compound & symmetry & case & functional & IP [eV] \\
\hline
MgSnSSe & R3m & (11-20) surface, 5.9 Å film & DFT (PBE) & 4.83 \\